First-principles data

## an isolated pair of neutral B and Ir atoms, lowest electronic state found, head-on collision, by centre-of-mass energy
scalar-relativistic MP2 results
remark: not checked against measurements; lacks spin-orbit coupling, which matters here
classical turning point at 1 eV: 1.295 Å
classical turning point at 3 eV: 1.258 Å
classical turning point at 10 eV: 1.166 Å
classical turning point at 30 eV: 1.022 Å
classical turning point at 100 eV: 0.820 Å
classical turning point at 300 eV: 0.618 Å